{"formula": "pyrochlore lutetium hafnate", "sg": "Fd3̄m", "xc": "GGA-PBE", "mean electron mass [electron masses]": 0.52}
{"formula": "CuI₄Sb", "sg": "P2/m", "xc": "r2SCAN meta-GGA", "mean electron mass [electron masses]": 0.24}